Computed values

- orthorhombic SrIrRh (Imma, #74): MACE-MPA-0 (machine-learned potential) frequency of the lowest Γ-point optical mode (negative values denote imaginary frequencies) 70.70 cm^-1
- tetragonal Sc2NiGa (P4/mmm, #123): r²SCAN average volume per atom 17 A^3/atom